Q: What does r2SCAN give for WMoRh6 in P-6m2?
A: The DOS within ~0.2 eV of E<sub>F</sub> is 0.785 states/eV per atom.